DFT results

compound  symmetry  system  functional  remark  result
YAgOSe  R-3m  Cl<sub>Se</sub>, 1 in every 8 substituted  DFT-r2SCAN  doubtful: the moment doesn't fit the electron count, so bands are partly filled on this k-mesh  net spin magnetisation per cell 0.778 Bohr magnetons; maximum spin magnetic moment on a single atom 0.061 Bohr magnetons
BaAlSiF  P4/nmm  neutral Si vacancy, 32-atom cell  vdW-DF2  doubtful  net spin magnetisation per cell 0.001 Bohr magnetons
Cu<sub>2</sub>MnSiSe<sub>4</sub>  I-42m  neutral Li<sub>i</sub>, 32-atom host supercell  DFT-r2SCAN  -  net spin magnetisation per cell 19.07 Bohr magnetons; maximum spin magnetic moment on a single atom 4.340 Bohr magnetons
FrRb<sub>2</sub>Ag<sub>3</sub>Sb<sub>2</sub>  R-3m  neutral V<sub>Fr</sub>, 32-atom host supercell  DFT-PBEsol  doubtful  net spin magnetisation per cell 0.970 Bohr magnetons
LiTiP2O7  P21  neutral Ti vacancy, 44-atom cell  r2SCAN+rVV10  -  net spin magnetisation per cell 0.000 Bohr magnetons; maximum spin magnetic moment on a single atom 0.000 Bohr magnetons
Rb2AcYSe4  P2/m  As substituting for Se (next to 2 Ac, 3 Rb and 1 Y), 1 in 16  DFT (LDA)  -  net spin magnetisation per cell 1 Bohr magnetons; maximum spin magnetic moment on a single atom 0.417 Bohr magnetons
epsilon-InSe  -  Re<sub>In</sub> (site 1 of 2), 25% Re substitution  r2SCAN+rVV10  doubtful  net spin magnetisation per cell 0.340 Bohr magnetons; maximum spin magnetic moment on a single atom 0.256 Bohr magnetons
InAl<sub>5</sub>AsSb<sub>5</sub>  P3m1  Cd<sub>Al</sub> (site 1 of 5), 1 in every 20 substituted  DFT-PBEsol  doubtful  net spin magnetisation per cell 0.331 Bohr magnetons; maximum spin magnetic moment on a single atom 0.037 Bohr magnetons
orthorhombic LaGaO<sub>3</sub>  -  Nb<sub>La</sub>, 1 in every 8 substituted  DFT-r2SCAN  -  net spin magnetisation per cell 2 Bohr magnetons; maximum spin magnetic moment on a single atom 1.514 Bohr magnetons
BeZn<sub>3</sub>S<sub>4</sub>  P-43m  Ga<sub>Zn</sub>, 1 in every 12 substituted  DFT-PBEsol  -  net spin magnetisation per cell 0.926 Bohr magnetons; maximum spin magnetic moment on a single atom 0.234 Bohr magnetons
Cu<sub>2</sub>ZnSiS<sub>2</sub>Se<sub>2</sub>  C2  Cl<sub>S</sub>, 25% Cl substitution  AM05  -  net spin magnetisation per cell 0.917 Bohr magnetons; maximum spin magnetic moment on a single atom 0.200 Bohr magnetons
cubic CaSiO<sub>3</sub> perovskite  -  Co<sub>Ca</sub>, 25% Co substitution  DFT-PBEsol  -  net spin magnetisation per cell 3 Bohr magnetons
Co<sub>7</sub>Ga  Fm-3m  Ge<sub>Ga</sub>, 1 in every 4 substituted  DFT-PBEsol  doubtful  net spin magnetisation per cell 39.1 Bohr magnetons
P2Se  P21/m  Sb substituting for Se, 1 in 8  BEEF-vdW  doubtful: the moment doesn't fit the electron count, so bands are partly filled on this k-mesh  net spin magnetisation per cell 0.702 Bohr magnetons; maximum spin magnetic moment on a single atom 0.145 Bohr magnetons
BaSrSiO<sub>4</sub>  P2<sub>1</sub>/m  neutral V<sub>Ba</sub>, 28-atom host supercell  DFT-r2SCAN  -  net spin magnetisation per cell 2 Bohr magnetons; maximum spin magnetic moment on a single atom 0.464 Bohr magnetons
In6Al2P7Sb  R3m  neutral In vacancy (site 6 of 6), 48-atom cell  SCAN+rVV10  doubtful: the moment doesn't fit the electron count, so bands are partly filled on this k-mesh  net spin magnetisation per cell 1.75 Bohr magnetons; maximum spin magnetic moment on a single atom 0.330 Bohr magnetons